{"formula": "Ta", "sg": "No. 229", "case": "V substituting for Ta at the (112) coherent twin boundary, after sliding sideways from the ideal structure", "xc": "r2SCAN", "magnetic moment of V (on the site nearest the fault plane) [μB]": 1.32, "magnetic moment of V (far from the fault) [μB]": 1.46}
{"formula": "Al", "sg": "No. 225", "case": "Al-site V at the energy barrier top for 1/6[112̄] shear on (111)", "xc": "r2SCAN", "magnetic moment of V (on the site nearest the fault plane) [μB]": 1.66, "magnetic moment of V (far from the fault) [μB]": 1.57}
{"formula": "Nb", "sg": "No. 229", "case": "V substituting for Nb at the (112) coherent twin boundary, after sliding sideways from the ideal structure", "xc": "r2SCAN", "magnetic moment of V (on the site nearest the fault plane) [μB]": 1.39, "magnetic moment of V (far from the fault) [μB]": 1.53}
{"formula": "RuAl", "sg": "Pm-3m", "case": "V on Al's site at the top of the slip by [001] on (110)", "xc": "r2SCAN", "remark": "this method probably overstates the magnetism", "magnetic moment of V (on the site nearest the fault plane) [μB]": 0.11, "magnetic moment of V (far from the fault) [μB]": 0.00}